Calculated properties

According to SevenNet-0 (machine-learned potential), Na1 Nb1 O6 Pb1 Zr1 [F-43m, No. 216] has a softest optical mode frequency at q = 0 (negative if unstable) of -146.0 cm-1.

At the MACE-MPA-0+D3(BJ) (machine-learned potential) level, ε-cobalt monosilicide shows a softest optical mode frequency at q = 0 (negative if unstable) of 197.5 cm-1.

At the GGA-PBE level, ordered TiSi0.75Ge0.25 [P2/m, No. 10] shows a softest optical mode frequency at q = 0 (negative if unstable) of 85.98 cm-1.

At the MACE-MPA-0 (machine-learned potential) level, MnPtNi2 [C2/m] shows a softest optical mode frequency at q = 0 (negative if unstable) of 96.54 cm-1.

At the MACE-MPA-0+D3(BJ) (machine-learned potential) level, Al2AsSb [R3m] shows a softest optical mode frequency at q = 0 (negative if unstable) of 59.28 cm-1.

According to LDA, ordered PbS0.5Se0.5 [P4/mmm, No. 123] has a softest optical mode frequency at q = 0 (negative if unstable) of 24.98 cm-1.

According to GGA-PBE, Cl1 I1 Sr1 [F-43m, No. 216] has a softest optical mode frequency at q = 0 (negative if unstable) of 89.47 cm-1.

According to PET-OMat-S (machine-learned potential), SrLi4CTe [R3m] (at 3 GPa) has a softest optical mode frequency at q = 0 (negative if unstable) of 73.54 cm-1.

At the SevenNet-l3i5 (machine-learned potential) level, Ge3 Pb1 [P3m1, No. 156] (using the SnGe3 cell parameters) shows a softest optical mode frequency at q = 0 (negative if unstable) of 11.57 cm-1.

At the LDA level, Al1 Ga1 N1 P1 [P3m1, No. 156] (-1% biaxial strain parallel to (0001)) shows a softest optical mode frequency at q = 0 (negative if unstable) of 119.1 cm-1.

At the Tersoff (force field) level, gallium(III) nitride (GaN) (-0.75% biaxial strain parallel to (0001)) shows a softest optical mode frequency at q = 0 (negative if unstable) of 154.4 cm-1.

According to MACE-MPA-0 (machine-learned potential), MgSn2ZnO4 [Pmmm] has a softest optical mode frequency at q = 0 (negative if unstable) of -288.5 cm-1.